Calculated properties

| compound | symmetry | method | remark | energy of mixing from CuSeO4 and CuSO4 in the Cmcm structure [meV/atom] |
|---|---|---|---|---|
| Cu2SeSO8 | Amm2, no. 38 | SevenNet-0 (machine-learned potential) | doubtful: the cell and its end members may not have kept one structure | 4.255 |